Computed values

compound, space group, system, method, remark, result
reaction Ti(N(CH3)2)2Cp(NH)* → Ti(HN(CH3)2)(N(CH3)2)CpN* on N/Ti-terminated TiN(100), -, -, rev-vdW-DF2, a much lower path may exist, "d(N–H) at the transition state for the bond being cleaved 1.29 Å; TS N···H distance (bond formation) 1.41 Å; ν_imag of the transition state (magnitude, slab frozen) 1321 cm⁻¹; transition-state net Bader charge of the adsorbate -0.59 e; ZPE difference between transition state and initial state -0.10 eV"
protonolysis reaction Pt(CH2CHCH2)2(g) + HCOOH(g) → Pt(CH2CHCH2)(HCOO)(g) + CH3CHCH2(g), -, -, transition-state theory with Eckart tunneling on ωB97M-V//ωB97X-D3(BJ), "this method missed its lab check on rates; part of the path wasn't followed, so the barrier may be higher", "log10 rate constant (cm3 molecule-1 s-1, 100 °C, high-P limit) -22.1; log10 rate constant (cm3 molecule-1 s-1, 200 °C, high-P limit) -20.6; log10 rate constant (cm3 molecule-1 s-1, 300 °C, high-P limit) -19.5; log10 rate constant (cm3 molecule-1 s-1, 400 °C, high-P limit) -18.7"
non-crystalline In-Zn oxide of metal composition In:Zn = 1:3, -, "O atom (bonded to 1 In and 3 Zn; 3.37 Å from the defect) at interstitial H (charge +1; as a hydroxyl; nearest metals Zn at 2.4 Å, Zn at 2.5 Å, Zn at 2.5 Å, Zn at 2.5 Å and In at 2.6 Å)", r2SCAN meta-GGA, such values missed their lab check; a learned potential made the glass, ¹⁷O C_Q 3.58 MHz; electric-field-gradient (EFG) asymmetry η 0.32
"HfO2, polar orthorhombic Pca21 structure, O sublattice 3.12% vacant with no charge compensation", -, "(001) film at -2% biaxial strain, Hf32O62 cell", DFT-LDA, not checked against measurements, "εr^S (static, mean) 20.3; ε⊥ (static, normal to the film plane, fixed strain) 20.7; average high-frequency dielectric constant ε∞ 5.58; static relative permittivity εr along the long axis a at constant strain 18.2; static dielectric tensor component ε22 at constant strain 22.0; clamped static relative permittivity along the polar axis c 20.7"
gallium arsenide, "F-43m, No. 216", "He interstitial at the (111) intrinsic stacking fault, charge 0, relative to its lowest site in the bulk", r²SCAN (VASP), not checked against measurements, "relative defect energy ΔE at a site with 3 gallium and 3 arsenic neighbours, 1.8 Å from the fault mid-plane on the anion-face side -0.189 eV; relative energy of the site coordinated by 4 Ga, 4.5 Å from the fault centre towards the cation-terminated face 0.006 eV; relative energy of the site coordinated by 4 Ga, 11.1 Å from the fault centre towards the cation-terminated face 0.001 eV; site energy at 11.1 Å from the fault center toward the anion face, next to 4 As 0.184 eV; relative energy of the site coordinated by 4 As, 11.9 Å from the fault centre towards the cation-terminated face 0.183 eV"
tantalum disilicide, "P6_222, No. 180", Na in an interstitial position, PBEsol on r²SCAN geometries, not checked against measurements; it pushes an atom of Si off its site, heat of solution of Na from bulk sodium 6.91 eV
single ruthenium solute atom on a substitutional site 2.2 Å below the (111) surface of iridium, -, -, rev-vdW-DF2, -, Ru z-coordinate relative to the top atoms of the clean slab (positive towards vacuum) -2.17 Å; off-site displacement of Ru 0.01 Å; shortest Ru–Ir distance 2.66 Å; Bader charge on Ru 0.38 e; maximum displacement of the host atoms 0.02 Å
one Cu atom on free-standing monolayer 1H-WS2 with one W vacancy, -, -, rev-vdW-DF2 on r²SCAN+rVV10 geometries, the same calculation in r2SCAN+rVV10 missed its lab check, "E_bind at the most favourable binding site, free-atom reference, positive when bound 4.52 eV; transition-state energy for penetration relative to the free atom -4.45 eV; lowest-energy-site energy with respect to an adatom on the pristine monolayer -3.41 eV; relative energy of the pass-through transition state (zero: adatom on pristine sheet) -3.34 eV"
amorphous In2O3, -, "O atom (neighbours In at 2.10 Å (which has 6 O), In at 2.11 Å (6 O), In at 2.13 Å (6 O)), defect-free, quenched sample 1, 1 eV broadening, energy scale calibrated to ZnO's measured peak", r²SCAN with a full core hole, such values missed their lab check; a learned potential made the glass, photon energy at which the O K-edge absorption cross section first reaches 0.25 Mb 531.32 eV; center of mass of the O K-edge XAS spectrum between 528 and 548 eV 538.31 eV; position of the 1st of 3 absorption peaks at the O K edge 532.9 eV; energy position of oxygen K-edge XANES peak 2 of 3 536.8 eV; oxygen K-edge NEXAFS peak position (3rd peak out of 3) 540.0 eV
amorphous Ga-Zn oxide (Ga:Zn = 1:5), -, "Zn atom (bonded to 4 O; 3.73 Å from the defect) at an O vacancy (charge +2; the missing O was bonded to 4 Zn; nearest metals Zn at 2.3 Å, Zn at 2.7 Å, Zn at 2.8 Å, Zn at 3.4 Å and Zn at 3.7 Å)", HSE06 on r²SCAN geometries, such values missed their lab check; a learned potential made the glass, QCC C_Q for Zn-67 20.6 MHz
interstitial H atom near the interface of a Si3N4 layer on Si(001), -, "0.5 Å into the Si from interface 1, bonded to 1 N at charge +1, bonded to 1 Si at charge -1", HSE06 hybrid DFT, "one site in one model; the H stays a proton, with its electrons on the stack's own atoms", "total spin magnetization in charge state 0 1 Bohr magnetons; shortest bond length of the H atom, to N, charge state 0 1.018 Å; atomic charge of H in the intrinsic atomic orbital basis, charge state 0 0.28 e; maximum on-site spin moment from Hirshfeld partitioning, on Si, charge state 0 0.43 Bohr magnetons"
reactant complex of the gas-phase oxidative addition Rh(C2H4)(acac) + NH3 → RhH(C2H4)(acac)(NH2), -, singlet; acac: acetylacetonate, PBE0-D3(BJ)//ωB97X-D3(BJ), not checked against measurements, ΔH(298 K) relative to separated reactants -145.6 kJ mol⁻¹